Computed values

According to r²SCAN, Sr2InVO6 [P4/mmm] has an energy of formation of -2.6 eV per atom. At the PBEsol level, FeB-type HfSi [Pnma] shows an energy of formation of -0.9 eV per atom. Experiment gives it a formation enthalpy of -34 kcal/mol (298 K, listed as formation energy). According to PET-OMat-S (machine-learned potential), Al5C3N [P6_3mc] has an energy of formation of -0.4 eV per atom. At the PBE level, TaNbCN [P-6] shows an energy of formation of -0.7 eV per atom. At the LDA level, ordered Ta0.5Nb0.5Al3 [C2/m] shows an energy of formation of -0.4 eV per atom. At the PBEsol level, InBAl2P4 [P3m1] shows an energy of formation of -0.2 eV per atom. According to PBEsol, Zn3PAs [Cmme] has an energy of formation of 0.0 eV per atom. According to PET-OMat-S (machine-learned potential), FeCo2NiB4 [Amm2] has an energy of formation of -0.3 eV per atom. At the PET-OMat-S (machine-learned potential) level, SnSi4C5 [P3m1] shows an energy of formation of 0.1 eV per atom. At the PBE+U level, orthorhombic YNiO3 shows an energy of formation of -2.5 eV per atom. According to PBE, Fe3Ni3AsP2 [Pm] has an energy of formation of -0.4 eV per atom. According to LDA, ZnSnPAs [P3m1] has an energy of formation of -0.1 eV per atom. At the LDA level, HfGeO4 [Cmmm] (remark: doubtful: it includes the strain energy of another functional's geometry) shows an energy of formation of -2.8 eV per atom. According to PBE, HfGeSi4N8 [Pm] (remark: doubtful: it includes the strain energy of another functional's geometry) has an energy of formation of -0.9 eV per atom. According to MACE-MPA-0 (machine-learned potential), KAlZr2O6 [P4/mmm] has an energy of formation of -2.4 eV per atom. According to PBEsol, HfZrTiN3 [P3m1] has an energy of formation of -1.9 eV per atom.